DFT results

According to r2SCAN ΔSCF, a Ga atom (neighbours O at 1.87, 1.89 and 1.92 Å; H at 1.68 and 1.79 Å; nearest metal Ga at 3.15 Å; 1.59 Å from the defect) at an O vacancy holding two H (charge 0; as two H on metals; the missing O was bonded to 2 In and 2 Ga; nearest metals Ga at 1.6 Å, Ga at 1.9 Å, In at 2.9 Å, In at 3.4 Å and In at 3.5 Å) in amorphous In-Ga-Zn oxide (In:Ga:Zn = 3:2:1) (remark: not checked against measurements; a learned potential made the glass; includes a lasting rearrangement of the glass) has a core-level Ga 2p binding-energy shift (relative to its element's mean in the defect-free film) of 0.23 eV.
At the rev-vdW-DF2//r2SCAN+rVV10 level, the etch step CH2F2(g) → CH2F (on 1 Hf and 1 O) + F (on 2 Hf), with the surface's Hf-O parted (CH2F2 breaking its C-F bond) on clean m-HfO$_2$(001) (A = 1.06 nm² per surface cell) (remark: not checked against measurements; the surface is metastable, as it has a lower form) shows an activation barrier (from the adsorbed state) of 0.98 eV, a transition-state energy (relative to the separated reactants) of 0.37 eV and a reverse barrier of 3.42 eV.
According to r²SCAN, Sb diffusion via vacancies in ZrSi$_2$ (#63) (on Si's site, paired with a Si vacancy, axes c < a < b) has a Bader charge of Sb (at the transition state) of -0.53 e, a magnetic moment of Sb (at the transition state) of 0 μB, a relaxation volume (at the transition state) of 7.4 Å³, a shortest Sb-Si distance (at the transition state) of 2.74 Å and a shortest Sb-Zr distance (at the transition state) of 2.85 Å.
According to PBEsol on HSE06 geometries, the (Zn$_{\mathrm{Al}}$ + V$_{\mathrm{Al}}$) complex in sapphire (Al$_2$O$_3$) (charge -2, spin 1, about C1 symmetry, nucleus: O with 3 Al at 1.87 to 1.93 Å, with the most spin) has an isotropic ¹⁷O hyperfine coupling a of -14.0 MHz, an axial ¹⁷O hyperfine coupling b (A∥ = a + 2b) of -43.3 MHz, a quadrupole coupling eQVzz/h of ¹⁷O of -8.00 MHz and a net spin on the atom (in its Voronoi cell) of 0.560 electrons.